Computed values

According to r²SCAN+rVV10, the band of the Mo-F stretch of F bonded to Mo and W (mixed with the W-F stretch of F bonded to Mo and W; 2 modes per cell) at the reacting site after the step MoF6 → MoF5* + F* on bare W(110) (1.1 nm² cell) (remark: not checked against measurements; the product may have lower forms) has an IR intensity per cell with the field normal to the surface of 7.8 km/mol.
According to r²SCAN+rVV10, the band of the O-H stretch of weakly hydrogen-bonded OH bonded to two Al (2 modes per cell) at the reacting site before the step O-H* + O-HfCl3* → (O)2HfCl2* + HCl (earlier: HfCl4 binds at O-H and loses Cl as HCl) on hydroxyl-terminated α-Al2O3(0001) (15.3 μ-OH/nm²) (1.4 nm² per periodic cell) (remark: not checked against measurements) has an IR intensity per cell with the field normal to the surface of 170 km/mol.
At the rev-vdW-DF2 level, the band of the Si-Cl stretch of Cl bonded to Si (mixed with the motion of the slab's own bonds; one mode per cell) at the reacting site after the step SiCl4(g) → SiCl3* + Cl* (at two bonded surface atoms (bare Si and bare Si)) on otherwise H-covered Si(110) (1.3 nm² cell) (remark: not checked against measurements; the product may have lower forms) shows an IR intensity per cell with the field normal to the surface of 0.0 km/mol.
At the r²SCAN+rVV10 level, the band of the O-H stretch of OH bonded to Si (one mode per cell) at the reacting site before the step O-SiMe3* + ZrCl4 → O-ZrCl3* + SiMe3Cl (earlier: SiMe3(NMe2) binds at O-H and loses NMe2 as HNMe2) on α-cristobalite SiO2(101) surface with 4.9 single silanol groups per nm² (1.6 nm² per periodic cell) (remark: not checked against measurements) shows an IR intensity per cell with the field normal to the surface of 31 km/mol.